Crystal	Space group	Theory	Bulk elastic modulus [GPa]
tetragonal Hf$_3$ZrSi$_4$S$_4$	No. 107	GGA-PBE	129
trigonal In$_2$Ga$_4$As$_5$Sb	No. 156	PET-OMat-S (machine-learned potential)	50
MgZnCd8Se10	Pm	PET-OMAD-S (machine-learned potential)	51
cubic Sn$_4$GeC$_3$	No. 215	SevenNet-l3i5 (machine-learned potential)	98
MgZnSe2	P3m1	PET-MAD-S 1.6 (machine-learned potential)	53
trigonal Sc$_2$InAl$_3$N$_6$	No. 157	PET-OMat-S (machine-learned potential)	152
monoclinic Ba$_3$CdInSb$_4$	No. 8	SevenNet-0 (machine-learned potential)	25
orthorhombic NbTi$_3$Si$_2$Ge$_2$	No. 47	PET-OMat-S (machine-learned potential)	126